Calculated properties

AgIn2SbTe2 [Cmc21], N on Te's site
functional: r2SCAN+rVV10 with HSE06 band edges
E(0/-) - E_VBM: 0.07 eV
E_CBM - E(0/-): 0.40 eV

V2O5 [Cmcm], F on O's site, site 8f at 0 0.04 0.12
functional: r2SCAN+rVV10 with HSE06 band edges
E(+/0) - E_VBM: 2.61 eV
E_CBM - E(+/0): 1.09 eV

ZnSb2F12 [P-1], (011) surface, ending in F over F and F, from the bulk band edges
functional: r2SCAN+rVV10
electron affinity: 6.44 eV

LuVxCr1−xO3 (x = 0.5) [Pnma, #62], chemically disordered alloy
functional: r2SCAN+U
site-averaged size of the atomic-sphere spin moment on chromium: 2.38 μB
site-averaged size of the atomic-sphere spin moment on vanadium: 1.47 μB